Relaxed structures from a DFT study of an adlayer of NH2 on Al-terminated Ni2Al3(10-11)

They can include metastable forms and reference structures, such as a clean host or a free molecule. Learned potentials proposed many of the starting structures, and made any amorphous part.

A slab (Al60H2NNi30), relaxed in rev-vdW-DF2 with the first 50 atoms held:
93
Lattice="11.7163 0 0 -5.5533 10.3166 0 0 0 25" pbc="T T F"
Al 5.361 1.13 6
Al 1.908 3.193 6
Al -1.546 5.256 6
Al 6.716 7.32 6
Al 3.262 9.383 6
Al 2.685 0.572 6.107
Al 8.154 1.882 6.054
Al -0.769 2.635 6.107
Al 4.7 3.946 6.054
Al 7.493 4.698 6.107
Al 1.246 6.009 6.054
Al 4.039 6.762 6.107
Al -2.208 8.072 6.054
Al 0.585 8.825 6.107
Al 6.055 10.136 6.054
Ni 9.837 0.777 7.418
Ni 6.383 2.841 7.418
Ni 2.929 4.904 7.418
Ni -0.524 6.967 7.418
Ni -3.978 9.031 7.418
Ni 7.162 0.221 7.528
Ni 3.708 2.284 7.528
Ni 0.254 4.348 7.528
Ni -3.2 6.411 7.528
Ni 5.063 8.474 7.528
Al 2.598 0.427 8.839
Al -0.856 2.49 8.839
Al 7.407 4.553 8.839
Al 3.953 6.617 8.839
Al 0.499 8.68 8.839
Al 5.391 1.179 8.892
Al 8.184 1.932 8.946
Al 1.937 3.243 8.892
Al 4.73 3.995 8.946
Al -1.517 5.306 8.892
Al 1.276 6.059 8.946
Al 6.746 7.369 8.892
Al -2.178 8.122 8.946
Al 3.292 9.433 8.892
Al 6.085 10.185 8.946
Ni 7.074 0.074 10.257
Ni 3.62 2.138 10.257
Ni 0.166 4.201 10.257
Ni -3.287 6.264 10.257
Ni 4.975 8.328 10.257
Ni 0.945 1.582 10.366
Ni 9.207 3.645 10.366
Ni 5.753 5.708 10.366
Ni 2.299 7.771 10.366
Ni -1.155 9.835 10.366
Al 8.102 1.812 11.645
Al 1.205 5.935 11.634
Al -2.241 7.993 11.636
Al 2.629 0.466 11.732
Al -0.857 2.502 11.704
Al 1.946 3.298 11.726
Al 4.64 3.841 11.684
Al 7.422 4.563 11.71
Al 3.969 6.672 11.746
Al 6.793 7.412 11.732
Al 0.514 8.684 11.714
Al 5.996 10.046 11.655
Al 5.427 1.217 11.779
Al -1.488 5.344 11.779
Al 3.3 9.48 11.782
Ni 5.646 5.559 13.113
Ni 0.849 1.404 13.173
Ni 9.089 3.441 13.241
Ni 2.988 4.96 13.173
Ni -3.937 9.106 13.235
Ni -1.266 9.656 13.221
Ni 9.884 0.859 13.29
Ni 6.402 2.959 13.328
Ni -0.462 7.057 13.288
Ni 2.196 7.552 13.291
Al 7.898 1.485 14.378
Al -0.659 2.749 14.43
Al 2.052 3.104 14.39
Al 7.531 4.831 14.433
Al 1.071 5.619 14.361
Al 6.618 7.353 14.397
Al -2.408 7.765 14.392
Al 0.687 9.019 14.426
Al 2.651 0.529 14.537
Al 5.188 1.243 14.473
Al -1.563 5.241 14.487
Al 3.374 9.267 14.482
Al 5.952 9.948 14.47
Al 4.629 3.947 14.664
Al 4.025 6.624 14.651
N 4.336 5.289 16.131
H 3.537 5.071 16.739
H 5.131 5.522 16.739

A slab (Al60H2NNi30), relaxed in rev-vdW-DF2 with the first 50 atoms held:
93
Lattice="11.7163 0 0 -5.5533 10.3166 0 0 0 25" pbc="T T F"
Al 5.361 1.13 6
Al 1.908 3.193 6
Al -1.546 5.256 6
Al 6.716 7.32 6
Al 3.262 9.383 6
Al 2.685 0.572 6.107
Al 8.154 1.882 6.054
Al -0.769 2.635 6.107
Al 4.7 3.946 6.054
Al 7.493 4.698 6.107
Al 1.246 6.009 6.054
Al 4.039 6.762 6.107
Al -2.208 8.072 6.054
Al 0.585 8.825 6.107
Al 6.055 10.136 6.054
Ni 9.837 0.777 7.418
Ni 6.383 2.841 7.418
Ni 2.929 4.904 7.418
Ni -0.524 6.967 7.418
Ni -3.978 9.031 7.418
Ni 7.162 0.221 7.528
Ni 3.708 2.284 7.528
Ni 0.254 4.348 7.528
Ni -3.2 6.411 7.528
Ni 5.063 8.474 7.528
Al 2.598 0.427 8.839
Al -0.856 2.49 8.839
Al 7.407 4.553 8.839
Al 3.953 6.617 8.839
Al 0.499 8.68 8.839
Al 5.391 1.179 8.892
Al 8.184 1.932 8.946
Al 1.937 3.243 8.892
Al 4.73 3.995 8.946
Al -1.517 5.306 8.892
Al 1.276 6.059 8.946
Al 6.746 7.369 8.892
Al -2.178 8.122 8.946
Al 3.292 9.433 8.892
Al 6.085 10.185 8.946
Ni 7.074 0.074 10.257
Ni 3.62 2.138 10.257
Ni 0.166 4.201 10.257
Ni -3.287 6.264 10.257
Ni 4.975 8.328 10.257
Ni 0.945 1.582 10.366
Ni 9.207 3.645 10.366
Ni 5.753 5.708 10.366
Ni 2.299 7.771 10.366
Ni -1.155 9.835 10.366
Al 8.1 1.804 11.619
Al 4.644 3.854 11.632
Al 1.202 5.928 11.649
Al 6.005 10.05 11.642
Al 2.611 0.442 11.726
Al -0.838 2.522 11.694
Al 7.422 4.57 11.698
Al 3.971 6.656 11.738
Al -2.272 7.988 11.655
Al 0.514 8.69 11.72
Al 5.411 1.208 11.762
Al 1.959 3.281 11.768
Al -1.489 5.351 11.767
Al 6.753 7.402 11.81
Al 3.309 9.488 11.752
Ni 5.647 5.523 13.145
Ni 9.881 0.902 13.197
Ni 0.836 1.4 13.192
Ni 6.433 2.893 13.229
Ni 9.09 3.463 13.186
Ni -1.26 9.638 13.208
Ni 2.977 4.971 13.275
Ni -0.484 7.049 13.281
Ni 2.205 7.566 13.263
Ni -3.956 9.096 13.309
Al 7.981 1.573 14.384
Al -0.724 2.718 14.441
Al 4.575 3.687 14.407
Al 7.497 4.723 14.445
Al 1.058 5.697 14.42
Al -2.379 7.807 14.445
Al 3.308 9.364 14.441
Al 5.866 9.911 14.408
Al 2.706 0.605 14.486
Al 5.329 1.113 14.465
Al 1.924 3.147 14.468
Al -1.593 5.239 14.473
Al 4.054 6.719 14.543
Al 0.649 8.905 14.478
Al 6.695 7.263 14.584
N 5.309 6.984 16.039
H 5.519 6.143 16.596
H 5.109 7.764 16.676

A slab (Al60H10N5Ni30), relaxed in rev-vdW-DF2 with the first 50 atoms held:
105
Lattice="11.7163 0 0 -5.5533 10.3166 0 0 0 25" pbc="T T F"
Al 5.361 1.13 6
Al 1.908 3.193 6
Al -1.546 5.256 6
Al 6.716 7.32 6
Al 3.262 9.383 6
Al 2.685 0.572 6.107
Al 8.154 1.882 6.054
Al -0.769 2.635 6.107
Al 4.7 3.946 6.054
Al 7.493 4.698 6.107
Al 1.246 6.009 6.054
Al 4.039 6.762 6.107
Al -2.208 8.072 6.054
Al 0.585 8.825 6.107
Al 6.055 10.136 6.054
Ni 9.837 0.777 7.418
Ni 6.383 2.841 7.418
Ni 2.929 4.904 7.418
Ni -0.524 6.967 7.418
Ni -3.978 9.031 7.418
Ni 7.162 0.221 7.528
Ni 3.708 2.284 7.528
Ni 0.254 4.348 7.528
Ni -3.2 6.411 7.528
Ni 5.063 8.474 7.528
Al 2.598 0.427 8.839
Al -0.856 2.49 8.839
Al 7.407 4.553 8.839
Al 3.953 6.617 8.839
Al 0.499 8.68 8.839
Al 5.391 1.179 8.892
Al 8.184 1.932 8.946
Al 1.937 3.243 8.892
Al 4.73 3.995 8.946
Al -1.517 5.306 8.892
Al 1.276 6.059 8.946
Al 6.746 7.369 8.892
Al -2.178 8.122 8.946
Al 3.292 9.433 8.892
Al 6.085 10.185 8.946
Ni 7.074 0.074 10.257
Ni 3.62 2.138 10.257
Ni 0.166 4.201 10.257
Ni -3.287 6.264 10.257
Ni 4.975 8.328 10.257
Ni 0.945 1.582 10.366
Ni 9.207 3.645 10.366
Ni 5.753 5.708 10.366
Ni 2.299 7.771 10.366
Ni -1.155 9.835 10.366
Al 8.117 1.806 11.624
Al 1.175 5.928 11.642
Al 2.64 0.475 11.721
Al 5.441 1.243 11.739
Al -0.829 2.52 11.743
Al 1.957 3.298 11.709
Al 4.644 3.862 11.668
Al 7.445 4.589 11.707
Al 3.981 6.655 11.725
Al 6.779 7.447 11.713
Al -2.27 7.992 11.705
Al 0.516 8.682 11.738
Al 5.959 10.054 11.666
Al -1.517 5.351 11.838
Al 3.265 9.459 11.802
Ni 0.867 1.408 13.129
Ni 5.683 5.576 13.129
Ni 9.847 0.818 13.204
Ni 6.406 3.011 13.243
Ni 9.125 3.453 13.195
Ni 2.977 4.957 13.155
Ni 2.217 7.54 13.191
Ni -3.974 9.188 13.168
Ni -1.218 9.693 13.157
Ni -0.544 7.067 13.398
Al 7.955 1.613 14.344
Al 5.303 1.235 14.408
Al 2.006 3.111 14.351
Al 1.097 5.696 14.395
Al 6.671 7.429 14.36
Al 7.518 4.752 14.467
Al 0.649 8.874 14.486
Al 3.369 9.232 14.544
Al 2.71 0.478 14.617
Al -0.734 2.53 14.591
Al 4.606 3.908 14.623
Al -1.537 5.185 14.607
Al 4.052 6.606 14.613
Al -2.386 8.07 14.634
Al 5.941 10.11 14.626
N 8.721 4.99 16.02
N 1.906 9.105 15.993
N -0.43 1.188 16.096
N 4.335 5.251 16.104
N -2.613 9.46 16.117
H 8.863 4.136 16.579
H 2.041 8.263 16.572
H 1.742 9.912 16.608
H 10.492 1.004 16.723
H 0.38 1.423 16.684
H 3.53 5.029 16.703
H 5.127 5.478 16.719
H 8.524 5.776 16.652
H -3.416 9.261 16.726
H -1.811 9.678 16.724

A slab (Al60H10N5Ni30), relaxed in rev-vdW-DF2 with the first 50 atoms held:
105
Lattice="11.7163 0 0 -5.5533 10.3166 0 0 0 25" pbc="T T F"
Al 5.361 1.13 6
Al 1.908 3.193 6
Al -1.546 5.256 6
Al 6.716 7.32 6
Al 3.262 9.383 6
Al 2.685 0.572 6.107
Al 8.154 1.882 6.054
Al -0.769 2.635 6.107
Al 4.7 3.946 6.054
Al 7.493 4.698 6.107
Al 1.246 6.009 6.054
Al 4.039 6.762 6.107
Al -2.208 8.072 6.054
Al 0.585 8.825 6.107
Al 6.055 10.136 6.054
Ni 9.837 0.777 7.418
Ni 6.383 2.841 7.418
Ni 2.929 4.904 7.418
Ni -0.524 6.967 7.418
Ni -3.978 9.031 7.418
Ni 7.162 0.221 7.528
Ni 3.708 2.284 7.528
Ni 0.254 4.348 7.528
Ni -3.2 6.411 7.528
Ni 5.063 8.474 7.528
Al 2.598 0.427 8.839
Al -0.856 2.49 8.839
Al 7.407 4.553 8.839
Al 3.953 6.617 8.839
Al 0.499 8.68 8.839
Al 5.391 1.179 8.892
Al 8.184 1.932 8.946
Al 1.937 3.243 8.892
Al 4.73 3.995 8.946
Al -1.517 5.306 8.892
Al 1.276 6.059 8.946
Al 6.746 7.369 8.892
Al -2.178 8.122 8.946
Al 3.292 9.433 8.892
Al 6.085 10.185 8.946
Ni 7.074 0.074 10.257
Ni 3.62 2.138 10.257
Ni 0.166 4.201 10.257
Ni -3.287 6.264 10.257
Ni 4.975 8.328 10.257
Ni 0.945 1.582 10.366
Ni 9.207 3.645 10.366
Ni 5.753 5.708 10.366
Ni 2.299 7.771 10.366
Ni -1.155 9.835 10.366
Al 2.636 0.464 11.739
Al 5.416 1.243 11.731
Al 8.082 1.807 11.687
Al -0.817 2.528 11.739
Al 1.962 3.306 11.731
Al 4.628 3.871 11.687
Al 7.445 4.591 11.739
Al -1.492 5.37 11.731
Al 1.174 5.934 11.687
Al 3.991 6.654 11.738
Al 6.77 7.433 11.731
Al -2.28 7.997 11.687
Al 0.537 8.718 11.739
Al 3.317 9.496 11.731
Al 5.982 10.06 11.687
Ni 9.846 0.893 13.213
Ni 0.885 1.414 13.158
Ni 6.392 2.956 13.214
Ni 9.147 3.478 13.158
Ni 2.938 5.019 13.214
Ni 5.693 5.541 13.158
Ni -0.515 7.083 13.214
Ni 2.239 7.604 13.158
Ni -3.969 9.146 13.214
Ni -1.215 9.668 13.158
Al 5.379 1.142 14.386
Al 1.925 3.206 14.386
Al -1.529 5.269 14.386
Al 6.733 7.332 14.386
Al 3.279 9.396 14.386
Al 2.738 0.486 14.618
Al 8.025 1.837 14.624
Al -0.717 2.549 14.618
Al 4.572 3.901 14.624
Al 7.546 4.613 14.618
Al 1.117 5.964 14.624
Al 4.092 6.676 14.618
Al -2.336 8.027 14.624
Al 0.638 8.739 14.618
Al 5.926 10.09 14.624
N -0.461 1.16 16.102
N 7.8 3.223 16.102
N 4.346 5.287 16.101
N 0.894 7.35 16.102
N -2.563 9.414 16.102
H 10.458 0.953 16.716
H 0.342 1.382 16.705
H 7 3.016 16.713
H 8.601 3.444 16.709
H 3.546 5.079 16.713
H 5.147 5.509 16.708
H 0.096 7.143 16.716
H 1.697 7.572 16.706
H -3.364 9.206 16.711
H -1.763 9.635 16.71

A slab (Al60H10N5Ni30), relaxed in rev-vdW-DF2 with the first 50 atoms held:
105
Lattice="11.7163 0 0 -5.5533 10.3166 0 0 0 25" pbc="T T F"
Al 5.361 1.13 6
Al 1.908 3.193 6
Al -1.546 5.256 6
Al 6.716 7.32 6
Al 3.262 9.383 6
Al 2.685 0.572 6.107
Al 8.154 1.882 6.054
Al -0.769 2.635 6.107
Al 4.7 3.946 6.054
Al 7.493 4.698 6.107
Al 1.246 6.009 6.054
Al 4.039 6.762 6.107
Al -2.208 8.072 6.054
Al 0.585 8.825 6.107
Al 6.055 10.136 6.054
Ni 9.837 0.777 7.418
Ni 6.383 2.841 7.418
Ni 2.929 4.904 7.418
Ni -0.524 6.967 7.418
Ni -3.978 9.031 7.418
Ni 7.162 0.221 7.528
Ni 3.708 2.284 7.528
Ni 0.254 4.348 7.528
Ni -3.2 6.411 7.528
Ni 5.063 8.474 7.528
Al 2.598 0.427 8.839
Al -0.856 2.49 8.839
Al 7.407 4.553 8.839
Al 3.953 6.617 8.839
Al 0.499 8.68 8.839
Al 5.391 1.179 8.892
Al 8.184 1.932 8.946
Al 1.937 3.243 8.892
Al 4.73 3.995 8.946
Al -1.517 5.306 8.892
Al 1.276 6.059 8.946
Al 6.746 7.369 8.892
Al -2.178 8.122 8.946
Al 3.292 9.433 8.892
Al 6.085 10.185 8.946
Ni 7.074 0.074 10.257
Ni 3.62 2.138 10.257
Ni 0.166 4.201 10.257
Ni -3.287 6.264 10.257
Ni 4.975 8.328 10.257
Ni 0.945 1.582 10.366
Ni 9.207 3.645 10.366
Ni 5.753 5.708 10.366
Ni 2.299 7.771 10.366
Ni -1.155 9.835 10.366
Al 8.104 1.803 11.617
Al 1.189 5.919 11.648
Al 5.986 10.053 11.634
Al -0.85 2.485 11.689
Al 4.631 3.855 11.664
Al 7.445 4.605 11.691
Al 3.97 6.643 11.731
Al 6.777 7.449 11.7
Al -2.252 7.997 11.693
Al 0.514 8.69 11.741
Al 2.656 0.517 11.78
Al 5.441 1.234 11.75
Al 1.937 3.277 11.763
Al -1.496 5.349 11.815
Al 3.28 9.453 11.818
Ni 9.114 3.465 13.124
Ni 5.677 5.556 13.11
Ni 0.837 1.389 13.159
Ni 6.433 3.011 13.187
Ni 2.97 4.931 13.198
Ni 2.213 7.554 13.201
Ni -3.923 9.16 13.168
Ni -1.251 9.701 13.207
Ni 9.843 0.819 13.268
Ni -0.508 7.058 13.367
Al 7.921 1.617 14.339
Al 6.763 7.317 14.327
Al 5.262 1.274 14.423
Al -0.731 2.676 14.397
Al 1.097 5.69 14.398
Al 5.914 9.883 14.406
Al 1.983 3.085 14.464
Al 7.524 4.707 14.47
Al 0.626 8.89 14.487
Al 4.655 3.917 14.618
Al -1.57 5.217 14.584
Al 4.074 6.626 14.597
Al -2.355 7.954 14.601
Al 3.315 9.254 14.588
Al 2.65 0.324 14.837
N 2.276 1.884 16.024
N 8.738 4.896 16.023
N 1.864 9.115 16.016
N 4.378 5.291 16.099
N -2.55 9.163 16.179
H 8.933 4.026 16.542
H 1.404 1.764 16.562
H 1.99 8.272 16.595
H 1.702 9.924 16.627
H 3.04 2.1 16.676
H 3.573 5.091 16.705
H 5.172 5.524 16.71
H 8.534 5.646 16.693
H -3.328 8.919 16.802
H -1.725 9.341 16.765

A slab (Al60H10N5Ni30), relaxed in rev-vdW-DF2 with the first 50 atoms held:
105
Lattice="11.7163 0 0 -5.5533 10.3166 0 0 0 25" pbc="T T F"
Al 5.361 1.13 6
Al 1.908 3.193 6
Al -1.546 5.256 6
Al 6.716 7.32 6
Al 3.262 9.383 6
Al 2.685 0.572 6.107
Al 8.154 1.882 6.054
Al -0.769 2.635 6.107
Al 4.7 3.946 6.054
Al 7.493 4.698 6.107
Al 1.246 6.009 6.054
Al 4.039 6.762 6.107
Al -2.208 8.072 6.054
Al 0.585 8.825 6.107
Al 6.055 10.136 6.054
Ni 9.837 0.777 7.418
Ni 6.383 2.841 7.418
Ni 2.929 4.904 7.418
Ni -0.524 6.967 7.418
Ni -3.978 9.031 7.418
Ni 7.162 0.221 7.528
Ni 3.708 2.284 7.528
Ni 0.254 4.348 7.528
Ni -3.2 6.411 7.528
Ni 5.063 8.474 7.528
Al 2.598 0.427 8.839
Al -0.856 2.49 8.839
Al 7.407 4.553 8.839
Al 3.953 6.617 8.839
Al 0.499 8.68 8.839
Al 5.391 1.179 8.892
Al 8.184 1.932 8.946
Al 1.937 3.243 8.892
Al 4.73 3.995 8.946
Al -1.517 5.306 8.892
Al 1.276 6.059 8.946
Al 6.746 7.369 8.892
Al -2.178 8.122 8.946
Al 3.292 9.433 8.892
Al 6.085 10.185 8.946
Ni 7.074 0.074 10.257
Ni 3.62 2.138 10.257
Ni 0.166 4.201 10.257
Ni -3.287 6.264 10.257
Ni 4.975 8.328 10.257
Ni 0.945 1.582 10.366
Ni 9.207 3.645 10.366
Ni 5.753 5.708 10.366
Ni 2.299 7.771 10.366
Ni -1.155 9.835 10.366
Al 8.114 1.806 11.625
Al 2.651 0.489 11.73
Al -0.815 2.539 11.737
Al 1.965 3.315 11.727
Al 4.634 3.865 11.706
Al 7.433 4.564 11.718
Al 1.139 5.926 11.701
Al 3.981 6.646 11.729
Al 6.78 7.441 11.712
Al -2.272 7.995 11.685
Al 0.518 8.696 11.747
Al 3.307 9.48 11.714
Al 5.993 10.058 11.652
Al 5.438 1.237 11.759
Al -1.542 5.35 11.818
Ni 9.885 0.831 13.145
Ni 0.875 1.432 13.14
Ni 5.697 5.562 13.149
Ni 2.228 7.585 13.143
Ni 9.128 3.422 13.201
Ni 2.934 5.02 13.225
Ni -3.962 9.193 13.159
Ni -1.22 9.685 13.161
Ni 6.412 2.964 13.322
Ni -0.564 7.058 13.283
Al 5.298 1.178 14.436
Al 7.981 1.528 14.361
Al 1.88 3.233 14.383
Al 6.705 7.419 14.357
Al 3.388 9.279 14.354
Al 7.554 4.747 14.471
Al 2.703 0.517 14.613
Al -0.761 2.488 14.615
Al 4.57 3.907 14.647
Al -1.458 5.151 14.559
Al 4.091 6.645 14.625
Al -2.374 8.079 14.61
Al 0.655 8.78 14.594
Al 5.956 10.09 14.593
Al 1.128 6.008 14.661
N 8.783 5.005 15.989
N -0.481 1.112 16.09
N 4.357 5.285 16.119
N 0.941 7.435 16.114
N -2.614 9.469 16.102
H 8.929 4.163 16.564
H -3.123 5.803 16.607
H 10.429 0.882 16.685
H 0.308 1.342 16.709
H 3.561 5.086 16.738
H 5.166 5.499 16.718
H 0.15 7.261 16.747
H 1.754 7.67 16.699
H -3.417 9.255 16.707
H -1.82 9.701 16.712

A slab (Al60H14N7Ni30), relaxed in rev-vdW-DF2 with the first 50 atoms held:
111
Lattice="11.7163 0 0 -5.5533 10.3166 0 0 0 25" pbc="T T F"
Al 5.361 1.13 6
Al 1.908 3.193 6
Al -1.546 5.256 6
Al 6.716 7.32 6
Al 3.262 9.383 6
Al 2.685 0.572 6.107
Al 8.154 1.882 6.054
Al -0.769 2.635 6.107
Al 4.7 3.946 6.054
Al 7.493 4.698 6.107
Al 1.246 6.009 6.054
Al 4.039 6.762 6.107
Al -2.208 8.072 6.054
Al 0.585 8.825 6.107
Al 6.055 10.136 6.054
Ni 9.837 0.777 7.418
Ni 6.383 2.841 7.418
Ni 2.929 4.904 7.418
Ni -0.524 6.967 7.418
Ni -3.978 9.031 7.418
Ni 7.162 0.221 7.528
Ni 3.708 2.284 7.528
Ni 0.254 4.348 7.528
Ni -3.2 6.411 7.528
Ni 5.063 8.474 7.528
Al 2.598 0.427 8.839
Al -0.856 2.49 8.839
Al 7.407 4.553 8.839
Al 3.953 6.617 8.839
Al 0.499 8.68 8.839
Al 5.391 1.179 8.892
Al 8.184 1.932 8.946
Al 1.937 3.243 8.892
Al 4.73 3.995 8.946
Al -1.517 5.306 8.892
Al 1.276 6.059 8.946
Al 6.746 7.369 8.892
Al -2.178 8.122 8.946
Al 3.292 9.433 8.892
Al 6.085 10.185 8.946
Ni 7.074 0.074 10.257
Ni 3.62 2.138 10.257
Ni 0.166 4.201 10.257
Ni -3.287 6.264 10.257
Ni 4.975 8.328 10.257
Ni 0.945 1.582 10.366
Ni 9.207 3.645 10.366
Ni 5.753 5.708 10.366
Ni 2.299 7.771 10.366
Ni -1.155 9.835 10.366
Al 8.116 1.82 11.626
Al 2.63 0.464 11.698
Al 5.438 1.258 11.739
Al -0.834 2.519 11.725
Al 1.957 3.292 11.726
Al 4.634 3.855 11.7
Al 7.458 4.605 11.713
Al 1.166 5.92 11.67
Al 3.971 6.628 11.725
Al 6.778 7.437 11.703
Al -2.263 7.988 11.702
Al 0.513 8.692 11.725
Al 5.949 10.037 11.65
Al 3.264 9.468 11.782
Al -1.512 5.348 11.88
Ni 0.83 1.369 13.059
Ni -3.963 9.163 13.149
Ni 9.84 0.829 13.174
Ni 6.42 3.006 13.193
Ni 9.173 3.482 13.216
Ni 2.986 4.947 13.22
Ni 5.682 5.555 13.174
Ni 2.211 7.563 13.183
Ni -1.218 9.736 13.155
Ni -0.532 7.081 13.329
Al 7.985 1.668 14.346
Al 6.72 7.41 14.344
Al 5.343 1.246 14.441
Al 1.953 3.09 14.365
Al 7.513 4.697 14.473
Al 1.159 5.803 14.474
Al 0.621 8.867 14.483
Al 3.315 9.303 14.515
Al 2.647 0.496 14.556
Al -0.708 2.491 14.583
Al 4.065 6.712 14.575
Al -2.34 8.095 14.636
Al 5.921 10.066 14.586
Al 4.612 4.011 14.815
Al -1.513 5.255 14.761
N 4.917 2.428 16.003
N 8.643 4.999 16.048
N 1.882 9.129 15.997
N -0.433 1.101 16.077
N 0.053 5.51 16.073
N -2.613 9.512 16.094
N 4.302 5.511 16.158
H 4.111 2.209 16.603
H 5.755 2.547 16.595
H 8.796 4.149 16.612
H -0.125 6.349 16.646
H 2.05 8.3 16.588
H 1.729 9.943 16.603
H 10.49 0.911 16.702
H 0.381 1.328 16.664
H 0.295 4.722 16.686
H 8.404 5.778 16.672
H -3.41 9.309 16.71
H -1.812 9.746 16.695
H 3.491 5.333 16.763
H 5.083 5.787 16.767

A slab (Al60H14N7Ni30), relaxed in rev-vdW-DF2 with the first 50 atoms held:
111
Lattice="11.7163 0 0 -5.5533 10.3166 0 0 0 25" pbc="T T F"
Al 5.361 1.13 6
Al 1.908 3.193 6
Al -1.546 5.256 6
Al 6.716 7.32 6
Al 3.262 9.383 6
Al 2.685 0.572 6.107
Al 8.154 1.882 6.054
Al -0.769 2.635 6.107
Al 4.7 3.946 6.054
Al 7.493 4.698 6.107
Al 1.246 6.009 6.054
Al 4.039 6.762 6.107
Al -2.208 8.072 6.054
Al 0.585 8.825 6.107
Al 6.055 10.136 6.054
Ni 9.837 0.777 7.418
Ni 6.383 2.841 7.418
Ni 2.929 4.904 7.418
Ni -0.524 6.967 7.418
Ni -3.978 9.031 7.418
Ni 7.162 0.221 7.528
Ni 3.708 2.284 7.528
Ni 0.254 4.348 7.528
Ni -3.2 6.411 7.528
Ni 5.063 8.474 7.528
Al 2.598 0.427 8.839
Al -0.856 2.49 8.839
Al 7.407 4.553 8.839
Al 3.953 6.617 8.839
Al 0.499 8.68 8.839
Al 5.391 1.179 8.892
Al 8.184 1.932 8.946
Al 1.937 3.243 8.892
Al 4.73 3.995 8.946
Al -1.517 5.306 8.892
Al 1.276 6.059 8.946
Al 6.746 7.369 8.892
Al -2.178 8.122 8.946
Al 3.292 9.433 8.892
Al 6.085 10.185 8.946
Ni 7.074 0.074 10.257
Ni 3.62 2.138 10.257
Ni 0.166 4.201 10.257
Ni -3.287 6.264 10.257
Ni 4.975 8.328 10.257
Ni 0.945 1.582 10.366
Ni 9.207 3.645 10.366
Ni 5.753 5.708 10.366
Ni 2.299 7.771 10.366
Ni -1.155 9.835 10.366
Al 4.678 3.84 11.631
Al 3.324 9.549 11.648
Al 2.6 0.413 11.685
Al 8.078 1.811 11.72
Al -0.838 2.542 11.735
Al 1.996 3.3 11.674
Al 7.419 4.565 11.747
Al -1.494 5.366 11.747
Al 1.17 5.921 11.665
Al 3.997 6.682 11.697
Al -2.275 7.966 11.707
Al 0.497 8.686 11.665
Al 6.006 10.022 11.706
Al 6.787 7.383 11.822
Al 5.403 1.197 11.861
Ni 0.874 1.442 13.093
Ni 2.965 5.037 13.078
Ni 2.249 7.65 13.074
Ni -1.233 9.676 13.11
Ni 9.901 0.891 13.216
Ni 5.612 5.532 13.162
Ni 9.136 3.503 13.27
Ni -0.446 7.045 13.313
Ni 6.431 2.827 13.417
Ni -3.932 9.072 13.372
Al 3.544 9.279 14.226
Al 1.813 3.33 14.288
Al 2.677 0.629 14.393
Al 4.48 3.732 14.361
Al -1.27 5.122 14.4
Al 0.694 8.851 14.352
Al 7.463 4.727 14.476
Al 6.522 7.386 14.539
Al 1.302 5.971 14.605
Al 3.931 6.66 14.6
Al 5.305 1.044 14.741
Al 8.19 1.813 14.705
Al -0.696 2.487 14.665
Al -2.161 8.062 14.655
Al 6.048 10.143 14.663
N 7.281 6.066 15.898
N 0.667 9.964 15.913
N 3.679 0.991 16.007
N 2.603 6.319 16.093
N -0.365 1.139 16.157
H 8.114 6.369 16.422
H 1.509 10.311 16.401
H 3.457 1.848 16.52
N -2.052 8.118 16.52
H 3.719 0.185 16.65
N 8.164 1.763 16.585
H 6.552 5.8 16.571
H -0.002 9.593 16.603
H 2.77 5.493 16.682
H 2.446 7.121 16.715
H 10.571 0.879 16.772
H 0.438 1.369 16.755
H 7.363 2.225 17.025
H -1.458 7.468 17.038
H 8.99 2.066 17.105
H -2.825 8.415 17.119
